Simulation summary

Formula; Space group; Case; Method; net spin moment [Bohr magnetons per atom]
tetragonal Fe2Co2PtNi(110) surface; No. 123; 8.2 Å thick layer; PBEsol; 1.72